DFT results

Calculations on AuCaAs in P6̄m2 with DFT (r2SCAN) yield a reflectance at 589 nm of 41.32 %, a refractive index at 589 nm of 3.899, an extinction coefficient at 589 nm of 1.605, a refractive index at 193 nm of 1.618 and an extinction coefficient at 193 nm of 1.437.
Calculations on WTiSi₄ in P4/nmm with MACE-MPA-0 (machine-learned potential) yield an elastic constant C44 of 134.1 GPa, a Poisson's ratio (Hill average) of 0.227, a longitudinal speed of sound in a polycrystal of 7.140 km/s, a transverse speed of sound in a polycrystal of 4.244 km/s and an elastic Debye temperature of 585.7 K.
With rVV10, we obtain for ZnPt₄Co in P4/mmm a longitudinal speed of sound in a polycrystal of 4.246 km/s, a transverse speed of sound in a polycrystal of 2.114 km/s and an elastic Debye temperature of 286.5 K.
Calculations on Rh₅Fe₂Si in Pbam with DFT (r2SCAN) yield a bulk modulus of 236 GPa.
Calculations on In₅RhSc in P4/mmm (+1% uniaxial strain along [100], other dimensions held) with DFT (r2SCAN) yield a mean distance to the nearest neighbour of 2.856 Å, a shortest distance from In to its first shell of neighbours of 2.735 Å and a longest distance from In to its first shell of neighbours of 3.252 Å.
Calculations on BSb in P42/mnm with SevenNet-l3i5 (machine-learned potential) yield a volume of 19 Å³ per atom.
Calculations on PdPt₅Nb₄ in P4/mmm with MS1 yield a density of states within about 0.2 eV of the Fermi level of 0.646 states/eV per atom.
Calculations on Ni₃Nb in Pmmn (-3% uniaxial strain along [100]) with optB88-vdW yield a density of states within about 0.2 eV of the Fermi level of 0.659 states/eV per atom, an energy relative to the unstrained cell of 9.759 meV/atom and a uniaxial stress, positive in tension of -8.306 GPa.
Calculations on SnIn₂C in P6₃/mmc with HISS yield a density of states within about 0.2 eV of the Fermi level of 0.191 states/eV per atom.
Calculations on GaPt₆Ge in I4̄2m (+0.8% biaxial strain in the (001) plane) with PET-OMat-S (machine-learned potential) yield an energy relative to the unstrained cell of 1.091 meV/atom and a mean in-plane stress, positive in tension of 1.398 GPa.
Calculations on FeAsO₄ in C2 with PBEsol+DMFT yield a largest lasting moment of a d shell in the paramagnet of 4.676 μB and a largest instantaneous moment of a d shell of 4.706 μB.
With DFT (r2SCAN), we obtain for TiCr₂CoSe₆ in R3 a net magnetic moment of 0.3 μB per atom.